Simulation summary

Calculations on rhombohedral perovskite lanthanum aluminate (biaxial ε∥ = +1.6%, (0001) plane) with DFT (PBE) yield an effective mass of electrons of 1.23 m_0. With DFT (PBEsol), we obtain for Sn3C2Ge (space group I-4m2) (uniaxial strain ∥ [110]: -1%) a strain energy per atom of 0.718 meV atom⁻¹ and a uniaxial stress (tension positive) of -0.952 GPa. Calculations on H4CuO2Cl2 (space group C2/m) with HSE03 (remark: not the ground state) yield a calculated electronic band gap of 2.73 eV. With PET-OMAD-S (machine-learned potential), we obtain for 2H-silicon carbide (space group P6_3mc) (uniaxial strain ∥ [0001]: -1%) a softest optical mode frequency at q = 0 (negative if unstable) of 254.4 cm-1. With SevenNet-0 (machine-learned potential), we obtain for Cs2AgTlCl6 (space group P4/mmm) (remark: without LO-TO splitting) a highest-frequency Γ mode without LO–TO splitting of 226 cm-1. With DFT (PBEsol), we obtain for LaHfNO2 (space group Pmma) (remark: without LO-TO splitting) a highest-frequency Γ mode without LO–TO splitting of 905 cm-1. Calculations on La2ScBiO6 (space group Fm-3m) with DFT (PBEsol) yield a formation energy per atom of -2.52 eV atom⁻¹. Calculations on LuGa2AlS6 (space group R3) with DFT (PBEsol) yield a formation energy per atom of -1.02 eV atom⁻¹. With PBE+D3(BJ), we obtain for ZnTe (zinc telluride) (biaxial ε∥ = +3%, (001) plane) a calculated electronic band gap of 1.07 eV. In the lab, unstrained ZnTe (F-43m) shows a band gap of 2.26 eV (298 K). With PBE0@PBE, we obtain for HfGeSi2O8 (space group I-4m2) (biaxial ε∥ = -0.8%, (001) plane) a calculated electronic band gap of 3.70 eV. With DFT (PBE), we obtain for CrNbO4 (chromium niobate) (space group Cmmm) a volume per atom of 11.0 Å³/atom. With HSE06 hybrid DFT, we obtain for Al3AsSb2 (space group P3m1) a calculated minimum direct band gap of 1.017 eV.